DFT results

According to r²SCAN+U, NiTcSb2O6 [C2/c] has an elastic shear modulus of 56 GPa and a Young's modulus E of 140 GPa. At the r²SCAN+U level, triclinic V2NiO6 shows a phonon mean free path at 50% cumulative lattice thermal conductivity at 300 K (BTE, r2SCAN+U) of 32.3 nm and a four-phonon contribution to the total scattering rate of heat-carrying phonons at 300 K (BTE, r2SCAN+U) of 5.7 %. According to r²SCAN, the (010) surface of V5C2 [P-1] has a workfunction of 3.55 eV. According to r²SCAN, Ga7Fe5Y [Imm2] has a magnetic moment per atom of 0.89 Bohr magnetons per atom. At the r²SCAN level, Ga8Ag3Mg3 [Pm-3m] shows a magnetic moment per atom of 0.00 Bohr magnetons per atom. According to Boltzmann equation in r²SCAN+rVV10, HgCd4Se5 [R3m] has a Wigner coherence term as a fraction of the total lattice thermal conductivity at 300 K (r2SCAN, Boltzmann transport) of 8.56 %, a max-to-min anisotropy ratio of the phonon thermal conductivity at 300 K from r²SCAN BTE calculations of 1.82, a smallest principal value of the lattice thermal conductivity tensor at 300 K from the Boltzmann transport equation with r²SCAN of 0.84 W/m-K, a mean phonon Γ/ω at 300 K (r2SCAN BTE) of 4.77 % and an average lattice thermal conductivity at 300 K from the Boltzmann transport equation with r2SCAN of 1.30 W/m-K. At the r²SCAN level, calcium ferrite-type Al2CaO4 [Pnma] shows a r2SCAN Boltzmann-transport lattice thermal conductivity κ_l along the best-conducting direction at 600 K of 10.53 W/m-K. At the r²SCAN+rVV10 level, Ge2Te3 [C2/c] (temperature: 300, grain: 20) shows a lattice thermal conductivity along [001] at 300 K obtained by solving the BTE with r2SCAN force constants of 0.40 W/m-K.